Simulation summary

Hf3O8Ti [I-42m] / crystal optics for second-harmonic generation (r²SCAN's bands, shifted to HSE06's gap) / short-wavelength phase-matching limit of the SHG output: 306 nm / optical birefringence at 1064 nm: 0.112 / Poynting-vector walk-off ρ (optimal PM direction, λ = 1064 nm): 3.0 degrees
HgRb2S4Sn [C2] / crystal optics for second-harmonic generation (r²SCAN+rVV10's bands, shifted to HSE06's gap) / short-wavelength phase-matching limit of the SHG output: 445 nm / optical birefringence at 1550 nm: 0.201 / Poynting-vector walk-off ρ (optimal PM direction, λ = 1550 nm): 4.2 degrees